- CaCo2Ge2 [I4/mmm], in the unit cell of BaCo2Ge2: HSEsol lowest zone-center optical phonon frequency (negative if imaginary) 91.29 cm⁻¹
- Ga3BP3Sb [Amm2]: r2SCAN+D3(BJ) formation energy from the elements -0.28 eV/atom